* Ni$_8$CP (space group P4/mmm, No. 123): GGA-PBEsol density of electronic states g(E) within roughly 0.2 eV on either side of the Fermi level 1.384 states/eV per atom, spin polarization near E$_F$ -38.10 %, largest local magnetic moment (spin contribution) 0.700 μB